r²SCAN gives the (331) Mn2NbW surface (Fm-3m) (nonmagnetic calculation) a surface energy of 3.0 J/m2.
r2SCAN+rVV10 predicts that the (122) surface of Mg4Te3S (Pmm2) has a surface energy of 0.5 J/m2.
r²SCAN predicts that the (110) surface of MnFe2PtB2 (I41md) has a surface energy of 1.8 J/m2.
r²SCAN gives the (100) facet of FeO2 (iron dioxide) (P42/mnm) a surface energy of 0.6 J/m2.